Calculations on ZnTe [R$\bar{3}$m] with HSE yield a computed minimum direct band gap of 1.75 eV, a computed E$_{g}$ (with SOC) of 1.46 eV and a computed E$_{g}$^dir (with SOC) of 1.46 eV. In the lab, ZnTe (F-43m) shows a band gap of 2.26 eV (298 K). In the lab, ZnTe (phase not stated) shows a band gap of 2.26 eV (300 K, direct; zincblende and wurtzite not distinguished).

Calculations on BiFeO$_{3}$ [C2/c] with HSE yield a computed minimum direct band gap of 3.44 eV and a computed E$_{g}$ (with SOC) of 3.17 eV.

With r²SCAN, we obtain for Bi3O2(PO4)2 [P-1] a computed minimum direct band gap of 0.38 eV and a computed E$_{g}$ (with SOC) of 0.35 eV.

Calculations on FeRhI$_{6}$ [P$\bar{3}$1m] with HSE yield a computed minimum direct band gap of 1.70 eV and a computed E$_{g}$ (with SOC) of 1.39 eV.